Simulation summary

crystal & system & theory & remark & result \\
\hline
gas-phase reaction [AlMe2(OMe)]2 → 2 AlMe2(OMe) & - & a collision-limit estimate on ωB97M(2)//PBE0-D3(BJ) & not checked against measurements & log10 of an upper bound on the high-pressure rate constant in s⁻¹ at 200 °C -5.7; log10 of an upper bound on the high-pressure rate constant in s⁻¹ at 300 °C -1.1; log10 of an upper bound on the high-pressure rate constant in s⁻¹ at 400 °C 2.1 \\
gas-phase reaction W(PF3)3 → W(PF3)2 + PF3 & - & a collision-limit estimate on CCSD(T)//PBE0-D3(BJ) & not checked against measurements & log10 of an upper bound on the high-pressure rate constant in s⁻¹ at 200 °C -10.8; log10 of an upper bound on the high-pressure rate constant in s⁻¹ at 300 °C -5.3; log10 of an upper bound on the high-pressure rate constant in s⁻¹ at 400 °C -1.4 \\
gas-phase reaction Ge(iPr-amd)2 → Ge(iPr-amd) + iPr-amd & iPr-amd: N,N'-diisopropylacetamidinato & a collision-limit estimate on ωB97M(2)//PBE0-D3(BJ) & not checked against measurements & log10 of an upper bound on the high-pressure rate constant in s⁻¹ at 400 °C -1.4 \\
gas-phase reaction Zn(C5Me5)2 → Zn(C5Me5) + C5Me5 & - & a collision-limit estimate on ωB97M(2)//PBE0-D3(BJ) & not checked against measurements & log10 of an upper bound on the high-pressure rate constant in s⁻¹ at 200 °C -7.3; log10 of an upper bound on the high-pressure rate constant in s⁻¹ at 300 °C -2.6; log10 of an upper bound on the high-pressure rate constant in s⁻¹ at 400 °C 0.7 \\